{"formula": "t-phase ZrO2 (space group P42/nmc) with 6.25 cation% Sr and 12.5 cation% Nb", "case": "fully relaxed, single Zr26Nb4Sr2O64 SQS", "xc": "r2SCAN+rVV10", "remark": "the tetragonal cell is distorted, and is tetragonal only on average", "mean Z* of Nb [e]": 6.27, "mean Z* of Zr [e]": 5.43, "mean Z* of Sr [e]": 2.60, "mean Z* of O [e]": -2.68}